Computed values

[DFT-HSE06] Na3AsS4 (sodium tetrathioarsenate) in Pmn21, orthorhombic: calculated energy gap = 3.52 eV